[GGA-PBE] Pb4Al2TaNbO12 (space group I4/mmm) (remark: doubtful: it includes the strain energy of another functional's geometry): mixing energy relative to Pb₂AlTaO₆ and Pb₂AlNbO₆ in the P4/mmm structure = 0.149 meV per atom